Simulation summary

Crystal	Symmetry	Case	lab value	Theory	Result
pyrochlore Ta2Cd2O7	-	+3% uniaxial strain along [110]	unstrained Ta2Cd2O7 (Fd-3m): band gap = 3.35 eV	WC	computed energy band gap 1.87 eV
cadmium lead selenide CdPbSe2	P-4m2	-	-	MACE-MPA-0 (machine-learned potential)	mean atomic volume 35.5 Å3/atom